Computed values

scalar-relativistic r²SCAN gives a free pair of neutral chromium and tantalum atoms (lowest electronic state found, spin-unrestricted) an expectation value of S² at a separation of 1.3 Å of 0.75, an expectation value of S² at a separation of 1.4 Å of 0.75, an expectation value of S² at a separation of 1.5 Å of 0.76, an expectation value of S² at a separation of 1.6 Å of 0.96, an expectation value of S² at a separation of 1.8 Å of 1.62 and an expectation value of S² at a separation of 2 Å of 2.47.
scalar-relativistic r²SCAN predicts that an isolated pair of neutral Cl and Se atoms (lowest electronic state found, spin-unrestricted) has an expectation value of S² at a separation of 1.8 Å of 0.75 and an expectation value of S² at a separation of 2 Å of 0.75.
scalar-relativistic r²SCAN predicts that a free pair of neutral rhodium and cadmium atoms (lowest electronic state found, spin-unrestricted) has an expectation value of S² at a separation of 2.4 Å of 1.08.
scalar-relativistic r²SCAN gives a free pair of neutral ruthenium and barium atoms (lowest electronic state found, spin-unrestricted) an expectation value of S² at a separation of 0.8 Å of 2.01, an expectation value of S² at a separation of 0.9 Å of 0.66, an expectation value of S² at a separation of 1 Å of 0.00, an expectation value of S² at a separation of 1.1 Å of 0.00, an expectation value of S² at a separation of 1.2 Å of 0.00 and an expectation value of S² at a separation of 1.3 Å of 0.00.
scalar-relativistic r²SCAN gives an isolated pair of neutral P and Ba atoms (lowest electronic state found, spin-unrestricted) an expectation value of S² at a separation of 2 Å of 0.76, an expectation value of S² at a separation of 2.2 Å of 0.76 and an expectation value of S² at a separation of 2.4 Å of 0.76.
scalar-relativistic r²SCAN gives a free pair of neutral lithium and chromium atoms (lowest electronic state found, spin-unrestricted) an expectation value of S² at a separation of 0.7 Å of 0.75, an expectation value of S² at a separation of 0.8 Å of 0.76, an expectation value of S² at a separation of 0.9 Å of 0.76, an expectation value of S² at a separation of 1 Å of 0.77, an expectation value of S² at a separation of 1.1 Å of 0.95 and an expectation value of S² at a separation of 1.2 Å of 8.87.
scalar-relativistic r²SCAN gives a neutral Sr atom interacting with a second neutral Sr atom in vacuum (lowest electronic state found, spin-unrestricted) an expectation value of S² at a separation of 0.7 Å of 0.00, an expectation value of S² at a separation of 0.8 Å of 0.00, an expectation value of S² at a separation of 0.9 Å of 2.01, an expectation value of S² at a separation of 1 Å of 0.00, an expectation value of S² at a separation of 1.1 Å of 2.03 and an expectation value of S² at a separation of 1.2 Å of 1.00.
scalar-relativistic r²SCAN gives a free pair of neutral silicon and antimony atoms (lowest electronic state found, spin-unrestricted) an expectation value of S² at a separation of 0.25 Å of 0.75, an expectation value of S² at a separation of 0.3 Å of 0.75, an expectation value of S² at a separation of 0.35 Å of 0.75, an expectation value of S² at a separation of 0.45 Å of 3.76, an expectation value of S² at a separation of 0.5 Å of 0.77 and an expectation value of S² at a separation of 0.6 Å of 0.75.
scalar-relativistic r²SCAN predicts that a free pair of neutral iridium and thallium atoms (lowest electronic state found, spin-unrestricted) has an expectation value of S² at a separation of 1.6 Å of 0.00, an expectation value of S² at a separation of 1.8 Å of 2.02, an expectation value of S² at a separation of 2 Å of 2.02, an expectation value of S² at a separation of 2.2 Å of 2.02 and an expectation value of S² at a separation of 2.4 Å of 2.02.
scalar-relativistic r²SCAN gives a free pair of neutral titanium and silver atoms (lowest electronic state found, spin-unrestricted) an expectation value of S² at a separation of 1.2 Å of 3.78, an expectation value of S² at a separation of 1.3 Å of 3.79, an expectation value of S² at a separation of 1.4 Å of 3.76, an expectation value of S² at a separation of 1.5 Å of 3.76, an expectation value of S² at a separation of 1.6 Å of 3.76 and an expectation value of S² at a separation of 1.8 Å of 3.76.
scalar-relativistic r²SCAN predicts that a free pair of neutral phosphorus and selenium atoms (lowest electronic state found, spin-unrestricted) has an expectation value of S² at a separation of 0.2 Å of 0.75, an expectation value of S² at a separation of 0.25 Å of 8.75, an expectation value of S² at a separation of 0.3 Å of 0.75, an expectation value of S² at a separation of 0.35 Å of 3.76, an expectation value of S² at a separation of 0.4 Å of 3.76 and an expectation value of S² at a separation of 0.45 Å of 3.76.
scalar-relativistic r²SCAN gives a free pair of neutral phosphorus and titanium atoms (lowest electronic state found, spin-unrestricted) an expectation value of S² at a separation of 0.45 Å of 0.76, an expectation value of S² at a separation of 0.5 Å of 0.76, an expectation value of S² at a separation of 0.6 Å of 1.53, an expectation value of S² at a separation of 0.7 Å of 3.76, an expectation value of S² at a separation of 0.8 Å of 1.59 and an expectation value of S² at a separation of 0.9 Å of 3.76.